Calculated properties

SnPt$_7$ (Fm$\bar{3}$m), neutral missing Pt atom (next to 12 Pt), Pt-rich limit, 32-atom supercell / DFT-r2SCAN (remark: doubtful) / defect formation enthalpy ΔH$_f$ 1.15 eV
Hf$_2$GeSiO$_8$ (Cmmm), neutral O self-interstitial, 24-atom supercell, referenced to the pure elements / r2SCAN+D3(BJ)-ATM / defect formation enthalpy ΔH$_f$ 1.20 eV
V5P3 (P63/mcm), neutral V interstitial, 32-atom cell, P-rich / DFT-HSE06 (remark: doubtful: it includes the strain energy of another functional's geometry) / defect formation enthalpy ΔH$_f$ 3.00 eV
Ga$_7$InP$_5$As$_3$ (Pm), neutral O interstitial, 32-atom supercell, referenced to the pure elements / DFT (LDA) (remark: doubtful: it includes the strain energy of another functional's geometry) / defect formation enthalpy ΔH$_f$ -1.55 eV
Ni5InTe (P4/mmm), neutral Ni vacancy (12-fold site), 28-atom cell, from the pure elements / DFT-r2SCAN / defect formation enthalpy ΔH$_f$ 0.59 eV
Cs2TaOCl5 (I4mm, #107), neutral Ar at an interstitial site (Ar_{i}), 36-atom simulation cell, with respect to the elemental phases / DFT-HSE06 (remark: doubtful: it includes the strain energy of another functional's geometry) / defect formation enthalpy ΔH$_f$ 0.85 eV
zinc monoxide (ZnO) (P3m1), neutral H interstitial, O-rich limit, 30-atom supercell / r2SCAN+D3(BJ) / defect formation enthalpy ΔH$_f$ 1.60 eV
La2PdCuGe2 (P-6m2), neutral Cu vacancy, 24-atom cell, from the pure elements / MACE-MPA-0 (machine-learned potential) / defect formation enthalpy ΔH$_f$ 0.94 eV